Calculated properties

We ran r²SCAN+rVV10 on K4Sc3UTe8 (R-3m) and found that its nearest neighbours (Sc–Te) is 2.97 Å, its nearest neighbours (U–Te) is 3.12 Å and its nearest neighbours (K–Te) is 3.37 Å.
We ran r²SCAN+U shifted to the HSE06 gap on Rb3VF6 (C2/m) and found that its refractive index at long wavelengths is 1.45, its electronic permittivity is 2.10, its refractive index at 589 nm is 1.46, its birefringence at long wavelengths is 0.003, its birefringence at 589 nm is 0.003 and its Abbe number is 86.
When Ba3Rh4Cu2 (C2/m) is calculated with r2SCAN, the elastic constant (C46) is 7.3 GPa.
When Li5NbO5 (C2/m) is calculated with r2SCAN, the field gradient Vzz (Nb) is 7.99 ×10²¹ V/m², the field gradient's asymmetry (Nb) is 0.26, the quadrupole coupling size (Nb) is 61.8 MHz and the highest NQR line (Nb) is 10.2 MHz.
When Na3Ag2HP4O14 (P-1) is calculated with r2SCAN, the distance to the next valence band of its spin is 0.00 eV.
We ran r2SCAN on Ba2Mg3Zn (R-3m) and found that its quadrupole coupling size (Mg) is 1.81 MHz, its highest NQR line (Mg) is 0.526 MHz, its field gradient Vzz (Zn) is 0.54 ×10²¹ V/m², its field gradient's asymmetry (Zn) is 0.00, its quadrupole coupling size (Zn) is 1.58 MHz and its highest NQR line (Zn) is 0.474 MHz.
When Ba2InSn2 (C2/m) is calculated with r2SCAN, the electrons per atom (filled shells, Sn 5s) is 1.6, the band centre from the Fermi level (filled shells, Sn 5s) is -7.05 eV, the electrons per atom (filled shells, Sn 5p) is 3.4 and the band centre from the Fermi level (filled shells, Sn 5p) is -1.90 eV.
We ran r2SCAN on the 193Ir Mössbauer spectrum of SrIr2In3 (Cmcm) and found that its isomer shift against Ir metal (Ir) is -0.78 mm/s.
We ran r²SCAN+rVV10 shifted to the HSE06 gap on Ba2Cu2NpSe5 (C2/m) and found that its refractive index at 589 nm (at 13° from c) is 2.58, its refractive index at 589 nm (at 12° from b) is 2.78 and its refractive index at 589 nm (at 40° from a) is 2.81.
When YAu2Al2 (I4/mmm) is calculated with r2SCAN, the bulk modulus is 113 GPa.
We ran r2SCAN on HfCoSi3 (Cmmm) and found that its absorption of a small sphere in water (400 to 700 nm) is 11 μm²/μm³ and its absorption of a small sphere in water (700 to 1350 nm) is 5.5 μm²/μm³.
When BaMn2Ge2 (I4/mmm) is calculated with r2SCAN, the nearest neighbours (Mn–Ge) is 2.61 Å and the nearest neighbours (Ba–Ge) is 3.46 Å.